FrKLuAgCl6 (No. 216) was studied in DFT (PBEsol), where its hole mass (harmonic mean over directions) equals 0.791 m_e and its median energy of the optical transitions equals 8.533 eV.
Within HSE06 hybrid DFT, KBaP (F-43m) (+1.2% biaxial strain in the (110) plane) (remark: doubtful) is found to have a hole mass (harmonic mean over directions) of 1.282 m_e.
CsSnF3 (cesium tin fluoride) (No. 161) (same cell size and shape as CsPbF3) was studied in DFT-LDA, where its hole mass (harmonic mean over directions) equals 1.037 m_e.
Within DFT-LDA, Li4OBr2 (No. 139) ((110) in-plane biaxial strain of +2%, no out-of-plane cell relaxation) (remark: doubtful) is found to have a hole mass (harmonic mean over directions) of 2.197 m_e.